DFT results

Calculations on Zr2Ta2WRe [C2/m] with PBEsol yield a N(E) within ~0.2 eV of E_F of 0.613 states/eV per atom, a polycrystalline shear modulus in the Voigt-Reuss-Hill approximation of 77.99 GPa and a Hill-averaged Young's modulus of 207.6 GPa.
Calculations on Fe2RuPd intermetallic [Pmmm, no. 47] (lattice fixed to that of Fe2CoPd) with r2SCAN yield a N(E) within ~0.2 eV of E_F of 1.050 states/eV per atom, an average v_F of 2.833 10⁵ m/s, a spin polarization near the Fermi level of -12.37 % and a highest spin moment of any atom of 2.857 μ_B.
Calculations on the iridium nickel silicide IrNi3Si4 [Pm, no. 6] ((010)-plane biaxial strain: +1.5%) with LDA yield a N(E) within ~0.2 eV of E_F of 0.273 states/eV per atom.
Calculations on the platinum palladium nickel silicide Pt2PdNiSi4 [Pm, no. 6] ((100)-plane biaxial strain: +1%) with PBEsol yield a N(E) within ~0.2 eV of E_F of 0.292 states/eV per atom, an energy difference ΔE with respect to the unstrained lattice of 2.683 meV per atom and a mean in-plane stress σ_∥ (positive = tensile) of 2.926 GPa.